Simulation summary

RPBE on r²SCAN geometries predicts that In diffusion via vacancies in niobium nitride (space group P-6m2) (substitutional on the Nb site, paired with V_Nb) (remark: not checked against measurements; activation energies built on it missed their lab check) has a migration barrier within the (001) plane of 2.95 eV, an upper bound on the 3D migration barrier of 3.19 eV and a highest saddle-point energy for solute jumps, relative to the most stable solute–vacancy pair of 1.29 eV.